DFT results

Within G0W0 from r2SCAN, M-type LuTaO4 is found to have a calculated difference between the direct and fundamental G0W0 band gaps without excitonic effects of 0.14 eV.
Within DFT-r2SCAN, the (101) surface of Ti2Ta3Mo4 (space group I4/mmm) is found to have a workfunction of 3.78 eV.
Within DFT-r2SCAN, Mg3Ag4 (space group No. 139) is found to have an E_form of -0.18 eV atom⁻¹.
Within DFT-r2SCAN, the (111) Ti2Sn3 surface (space group No. 64) is found to have an E_ad of C using r²SCAN of 1.52 eV.
Sr16Cu7WO28 (space group No. 1) was studied in r2SCAN+U, where its E_form equals -2.33 eV atom⁻¹.
Within DFT-HSE06, chalcopyrite ZnSiSb2 is found to have a calculated min. direct gap of 1.40 eV and a calculated band gap with SOC of 0.97 eV.
Within DFT-HSE06, YAlSiO5 (space group No. 55) is found to have a calculated VBM–CBM gap of 6.36 eV.
Within DFT-r2SCAN, Fe2Co13 (space group P-1) is found to have a mass density of 8.87 g/cm3, a decomposition energy (negative if stable) of 54 meV/atom, an E_coh of 4.72 eV atom⁻¹ and an electronic DOS g(E_F) of 0.66 per eV per atom.